Simulation summary

With r²SCAN+U+rVV10, we obtain for CsCaMnBr₅ [C2/c] an effective mass of holes at 9° to the bc-plane normal of 5.8 m₀, a b-axis hole effective mass of 6.8 m₀ and a hole effective mass at 9° from the c axis of 8.2 m₀.

With r²SCAN+rVV10, we obtain for Sr2TeSe [P4/mmm] a hole effective mass in the ab plane of 0.64 m₀ and a hole eff. mass (c direction) of 0.85 m₀.